When C9H15GdO12 (Cc, No. 9) is calculated with HSE06, the calculated band gap is 4.20 eV.

When La2MgCrO6 (P-1) is calculated with r2SCAN+U, the calculated band gap is 0.83 eV.